Simulation summary

According to r2SCAN-D4//ωB97X-D3(BJ), the electron-induced heterolysis Mg(SiH₃)Cl → MgCl⁺ + SiH₃⁻ in the gas phase (remark: not checked against measurements) has a thermochemical threshold at 0 K of 8.84 eV.
At the HSE06 hybrid DFT level, the Zr vacancy in monoclinic zirconium(IV) oxide in No. 14 (total magnetization (μB): 0 for q = -2, 1 for q = -3, metastable minimum for q = -2) (remark: one charge is never the lowest (negative U)) shows an E(2-/3-) - E_VBM of 1.88 eV and an E_CBM - E(2-/3-) of 3.41 eV.